Calculated properties

Compound; Space group; System; Theory; Remark; Result
CrWN2; R3m; ↑↑↓ spin order; DFT (r2SCAN); doubtful: it includes the strain energy of another functional's geometry; E − E(FM start) -215.5 meV per Cr atom
Cu2HgAl2S5; Cm; Cm ordering, 53% unlike pairs; DFT-PBEsol; -; computed band gap 0.00 eV
CdCr2VO6; R3; -; hybrid DFT (HSE06); -; highest spin moment of any atom 2.913 μ_B
FeRu5Si4; P4/mmm; -; DFT-PBEsol; not the ground state; "spin polarization around the Fermi energy -6.04 %; shear modulus (VRH average) 109.7 GPa; Young's modulus (Voigt–Reuss–Hill average) 289.3 GPa; C11 476.1 GPa; C12 157.2 GPa; C13 170.8 GPa"